Calculated properties

formula & space group & system & method & energy relative to the unstrained cell [meV/atom] & mean in-plane stress, positive in tension [GPa] \\
\hline
Ba2 La1 O6 Sb1 & #148 & biaxial ε$_{∥}$ = -0.5%, (0001) plane & DFT-PBEsol & 0.585 & -1.036 \\